InZn$_2$Y$_3$ [No. 123] | DFT (r2SCAN) | average Bader volume per Y atom: 17.9 Å3 | average Bader volume per Zn atom: 27.5 Å3 | average Bader volume per In atom: 34.6 Å3
ordered RaI$_{1.5}$Br$_{0.5}$ [No. 12] | r2SCAN+rVV10 | average Bader volume per Ra atom: 33.4 Å3 | average Bader volume per I atom: 52.5 Å3 | average Bader volume per Br atom: 43.3 Å3